First-principles data

an adlayer of CH3 on Ru(10-15) (1.35 nm² cell) was studied in rev-vdW-DF2 (remark: at best metastable in rev-vdW-DF2), where its mean adsorption energy per adsorbate at 11.8 per nm² (negative values mean binding) equals -1.84 eV. Within optB88-vdW//rev-vdW-DF2, Mo(110) slab with a PF3 adsorbate layer (A = 1.12 nm²) (remark: at best metastable in rev-vdW-DF2; a forced packing, past saturation) is found to have a mean adsorption energy per adsorbate at 7.1 per nm² (negative values mean binding) of -0.81 eV.